{"formula": "rutile magnesium fluoride", "sg": "P42/mnm, #136", "case": "Ta dopant on a Mg site", "xc": "r²SCAN", "remark": "the spin is unsure", "N_unpaired (q = +3)": 0.0, "N_unpaired (q = +2)": 1, "N_unpaired (q = +1)": 2, "N_unpaired (q = 0)": 3, "Ta local moment for q = +2 (PAW sphere) [Bohr magnetons]": 0.78, "Ta local moment for q = +1 (PAW sphere) [Bohr magnetons]": 1.51}
{"formula": "ordered Ga0.125Al0.875N", "sg": "Cm, #8", "case": "interstitial Co, ordered alloy", "xc": "r²SCAN", "remark": "a lower state may be missing", "N_unpaired (q = +3)": 0.0, "N_unpaired (q = +1)": 2, "N_unpaired (q = 0)": 1, "N_unpaired (q = -1)": 0.0, "Co local moment for q = +1 (PAW sphere) [Bohr magnetons]": 1.75, "Co local moment for q = 0 (PAW sphere) [Bohr magnetons]": 0.92}
{"formula": "GeSi3", "sg": "P-4m2", "case": "Br on Ge's site, an ordered alloy", "xc": "r²SCAN", "N_unpaired (q = +1)": 0.0, "N_unpaired (q = 0)": 1, "Br local moment for q = 0 (PAW sphere) [Bohr magnetons]": 0.04}
{"formula": "CuAu-I Ga0.5Al0.5As", "case": "interstitial Cu, ordered alloy", "xc": "r²SCAN", "remark": "the spin is unsure; a lower state may be missing", "N_unpaired (q = +1)": 0.0, "N_unpaired (q = 0)": 1, "Cu local moment for q = 0 (PAW sphere) [Bohr magnetons]": 0.10}
{"formula": "anatase (titania)", "case": "Ir dopant on a Ti site", "xc": "r²SCAN", "remark": "the spin is unsure", "N_unpaired (q = -1)": 0.0, "Ir local moment for q = +4 (PAW sphere) [Bohr magnetons]": 0.41, "Ir local moment for q = +3 (PAW sphere) [Bohr magnetons]": 0.97, "Ir local moment for q = +2 (PAW sphere) [Bohr magnetons]": 1.52, "Ir local moment for q = +1 (PAW sphere) [Bohr magnetons]": 1.13, "Ir local moment for q = 0 (PAW sphere) [Bohr magnetons]": 0.65}
{"formula": "monoclinic zirconium oxide", "sg": "P21/c, #14", "case": "interstitial Al", "xc": "r²SCAN", "remark": "a lower state may be missing", "N_unpaired (q = +3)": 0.0, "N_unpaired (q = +2)": 1, "N_unpaired (q = +1)": 0.0}
{"formula": "B-tantalum(V) oxide", "case": "Si dopant on an O site, 4e site, 2-fold Ta coordination, ⟨d⟩ = 1.91 Å", "xc": "r²SCAN", "N_unpaired (q = +1)": 1}
{"formula": "AlN (aluminum nitride)", "case": "As dopant on an Al site", "xc": "r²SCAN", "N_unpaired (q = +2)": 0.0, "N_unpaired (q = 0)": 0.0, "N_unpaired (q = -1)": 1, "N_unpaired (q = -2)": 0.0, "As local moment for q = -1 (PAW sphere) [Bohr magnetons]": 0.28}
{"formula": "trigonal LN", "case": "interstitial W", "xc": "r²SCAN", "remark": "the spin is unsure; a lower state may be missing; the guest may have taken a host atom's site", "N_unpaired (q = +6)": 0.0, "N_unpaired (q = +5)": 1, "N_unpaired (q = +2)": 0.0, "W local moment for q = +5 (PAW sphere) [Bohr magnetons]": 0.71}
{"formula": "3C-silicon carbide", "sg": "F-43m, #216", "case": "Pb dopant on a C site", "xc": "r²SCAN", "remark": "the spin is unsure", "N_unpaired (q = +1)": 1, "N_unpaired (q = 0)": 0.0, "Pb local moment for q = +1 (PAW sphere) [Bohr magnetons]": 0.22}
{"formula": "rhombohedral lanthanum aluminum oxide", "sg": "R-3c, #167", "case": "Ru dopant on an Al site", "xc": "r²SCAN", "remark": "the spin is unsure", "N_unpaired (q = +3)": 2, "N_unpaired (q = +2)": 3, "N_unpaired (q = +1)": 2, "N_unpaired (q = 0)": 1, "N_unpaired (q = -1)": 0.0, "Ru local moment for q = +3 (PAW sphere) [Bohr magnetons]": 1.52}
{"formula": "Si (silicon)", "case": "La substitutional", "xc": "r²SCAN", "N_unpaired (q = +1)": 0.0, "N_unpaired (q = 0)": 1, "N_unpaired (q = -1)": 0.0, "La local moment for q = 0 (PAW sphere) [Bohr magnetons]": 0.03}
{"formula": "α-gallia", "case": "As dopant on an O site", "xc": "r²SCAN", "N_unpaired (q = +5)": 0.0, "N_unpaired (q = +4)": 1, "N_unpaired (q = +3)": 0.0, "N_unpaired (q = +1)": 0.0, "N_unpaired (q = -1)": 0.0, "As local moment for q = +4 (PAW sphere) [Bohr magnetons]": 0.35}
{"formula": "ZnInGaO4 (indium gallium zinc oxide)", "sg": "R3m, #160", "case": "interstitial Mn", "xc": "r²SCAN", "remark": "a lower state may be missing", "N_unpaired (q = +2)": 5, "Mn local moment for q = +2 (PAW sphere) [Bohr magnetons]": 4.42}
{"formula": "C", "sg": "Fd-3m", "case": "Mg on C's site", "xc": "r²SCAN", "remark": "the spin is unsure", "N_unpaired (q = 0)": 2, "N_unpaired (q = -1)": 1, "N_unpaired (q = -2)": 0.0, "Mg local moment for q = 0 (PAW sphere) [Bohr magnetons]": 0.13, "Mg local moment for q = -1 (PAW sphere) [Bohr magnetons]": 0.06}
{"formula": "Ge (germanium)", "case": "Br substitutional", "xc": "r²SCAN", "N_unpaired (q = +2)": 1, "N_unpaired (q = +1)": 0.0, "N_unpaired (q = 0)": 1, "N_unpaired (q = -1)": 0.0, "Br local moment for q = +2 (PAW sphere) [Bohr magnetons]": 0.07, "Br local moment for q = 0 (PAW sphere) [Bohr magnetons]": 0.06}
{"formula": "cristobalite-like germanium diselenide", "sg": "I-42d, #122", "case": "H dopant on a Se site", "xc": "r2SCAN+rVV10", "N_unpaired (q = +1)": 0.0, "N_unpaired (q = 0)": 1, "N_unpaired (q = -1)": 0.0, "H local moment for q = 0 (PAW sphere) [Bohr magnetons]": -0.01}
{"formula": "rutile SnO2", "sg": "P42/mnm", "case": "Nb on Sn's site", "xc": "r²SCAN", "N_unpaired (q = +1)": 0.0, "N_unpaired (q = 0)": 1}
{"formula": "2H-tungsten diselenide", "sg": "P63/mmc, #194", "case": "interstitial Al", "xc": "r2SCAN+rVV10", "remark": "the spin is unsure; a lower state may be missing", "N_unpaired (q = +2)": 1, "N_unpaired (q = +1)": 0.0, "Al local moment for q = +2 (PAW sphere) [Bohr magnetons]": 0.12}
{"formula": "zinc-blende ZnSe", "sg": "F-43m", "case": "interstitial W", "xc": "r²SCAN", "remark": "the spin is unsure; a lower state may be missing", "N_unpaired (q = +3)": 3, "N_unpaired (q = +2)": 2, "N_unpaired (q = +1)": 1, "N_unpaired (q = 0)": 0.0, "W local moment for q = +3 (PAW sphere) [Bohr magnetons]": 2.32, "W local moment for q = +2 (PAW sphere) [Bohr magnetons]": 1.56}
{"formula": "Cu2O (dicopper oxide)", "sg": "Pn-3m, #224", "case": "Bi dopant on a Cu site", "xc": "r²SCAN", "remark": "the spin is unsure", "N_unpaired (q = +2)": 0.0, "N_unpaired (q = +1)": 1, "N_unpaired (q = 0)": 2, "N_unpaired (q = -1)": 1, "Bi local moment for q = +1 (PAW sphere) [Bohr magnetons]": 0.30, "Bi local moment for q = 0 (PAW sphere) [Bohr magnetons]": 0.57}
{"formula": "magnesium aluminum oxide spinel", "sg": "Fd-3m, #227", "case": "Be dopant on an Al site", "xc": "r²SCAN", "N_unpaired (q = 0)": 1, "N_unpaired (q = -1)": 0.0}
{"formula": "α-aluminum trifluoride", "case": "interstitial Cr", "xc": "r²SCAN", "remark": "a lower state may be missing; the guest may have taken a host atom's site", "N_unpaired (q = +3)": 3, "N_unpaired (q = -1)": 5, "N_unpaired (q = -2)": 4, "Cr local moment for q = +3 (PAW sphere) [Bohr magnetons]": 2.66, "Cr local moment for q = -1 (PAW sphere) [Bohr magnetons]": 3.83, "Cr local moment for q = -2 (PAW sphere) [Bohr magnetons]": 3.39}
{"formula": "3R-MoS2", "sg": "R3m", "case": "Y on Mo's site", "xc": "r2SCAN+rVV10", "N_unpaired (q = -1)": 0.0, "N_unpaired (q = -2)": 1, "N_unpaired (q = -3)": 0.0, "Y local moment for q = -2 (PAW sphere) [Bohr magnetons]": 0.06}
{"formula": "cubic yttrium(III) oxide", "sg": "Ia-3, #206", "case": "Si dopant on an O site", "xc": "r²SCAN", "N_unpaired (q = +6)": 0.0, "N_unpaired (q = +5)": 1, "N_unpaired (q = +4)": 0.0, "N_unpaired (q = +3)": 1, "N_unpaired (q = +2)": 0.0, "N_unpaired (q = 0)": 0.0}
{"formula": "ordered In0.75Al0.25As", "sg": "P-43m, #215", "case": "interstitial W, ordered alloy", "xc": "r2SCAN+rVV10", "remark": "the spin is unsure; a lower state may be missing", "N_unpaired (q = +3)": 3, "N_unpaired (q = +1)": 3, "N_unpaired (q = 0)": 0.0, "W local moment for q = +3 (PAW sphere) [Bohr magnetons]": 2.27, "W local moment for q = +1 (PAW sphere) [Bohr magnetons]": 2.02}
{"formula": "FeSi-type ruthenium monosilicide", "sg": "P213, #198", "case": "H dopant on a Si site", "xc": "r²SCAN", "N_unpaired (q = -2)": 1, "N_unpaired (q = -3)": 0.0, "H local moment for q = -2 (PAW sphere) [Bohr magnetons]": 0.00}
{"formula": "zircon-type ZrSiO4", "case": "interstitial Li", "xc": "r²SCAN", "remark": "a lower state may be missing", "N_unpaired (q = +1)": 0.0, "N_unpaired (q = 0)": 1}
{"formula": "tetragonal BaTiO3", "sg": "P4mm", "case": "interstitial Cr", "xc": "r²SCAN", "remark": "the perfect host is probably unstable at 0 K; a lower state may be missing", "N_unpaired (q = +6)": 0.0, "N_unpaired (q = +5)": 1, "N_unpaired (q = +4)": 2, "N_unpaired (q = +3)": 3, "N_unpaired (q = +2)": 4, "Cr local moment for q = +5 (PAW sphere) [Bohr magnetons]": 0.95}
{"formula": "AlAs (aluminum arsenide)", "case": "Br dopant on an As site", "xc": "r²SCAN", "N_unpaired (q = +2)": 0.0, "N_unpaired (q = +1)": 1, "N_unpaired (q = 0)": 0.0, "Br local moment for q = +1 (PAW sphere) [Bohr magnetons]": 0.00}
{"formula": "α-stannous oxide", "sg": "P4/nmm, #129", "case": "Fe dopant on a Sn site", "xc": "r2SCAN+rVV10", "N_unpaired (q = 0)": 4, "Fe local moment for q = 0 (PAW sphere) [Bohr magnetons]": 3.61}
{"formula": "zinc blende aluminium phosphide", "case": "As dopant on an Al site", "xc": "r²SCAN", "N_unpaired (q = +2)": 0.0, "N_unpaired (q = +1)": 1, "N_unpaired (q = 0)": 0.0, "As local moment for q = +1 (PAW sphere) [Bohr magnetons]": 0.10}